DFT results

Q: What does PET-OMAD-S (machine-learned potential) give for PbTiN2 [#129] (-3.6% biaxial strain parallel to (100), zero out-of-plane strain)?
A: The energy relative to the unstrained cell is 36.03 meV/atom and the mean in-plane stress, positive in tension is -12.67 GPa.

Task: estimate the Tersoff (force field) result for Si7C [#215] (+1.6% biaxial strain parallel to (111), zero out-of-plane strain).
Answer: energy relative to the unstrained cell 7.582 meV/atom and mean in-plane stress, positive in tension 4.332 GPa

Q: What does rigid-ion Morse (force field) give for BST 50/50 [#99] (under biaxial strain of +0.8% in the (001) plane) (remark: doubtful)?
A: The energy relative to the unstrained cell is 1.108 meV/atom and the mean in-plane stress, positive in tension is 1.770 GPa.

Task: estimate the MACE-MPA-0 (machine-learned potential) result for Sr3NbTi2O9 [P4/mmm] (-4.5% biaxial strain in the (001) plane).
Answer: energy relative to the unstrained cell 69.19 meV/atom and mean in-plane stress, positive in tension -21.17 GPa